Simulation summary

Task: estimate the DFT (r2SCAN) result for Si substituting for Sc at the Σ11 (113)[1-10] symmetric tilt grain boundary in L12 Al3Sc (1.81 solute atoms/nm²) (remark: the solute changed the boundary's structure).
Answer: shortest silicon-aluminum distance 2.63 Å, shortest silicon-scandium distance 2.84 Å, Bader partial charge on the Si solute -1.90 e and GB expansion along the plane normal, referenced to the clean GB -0.11 Å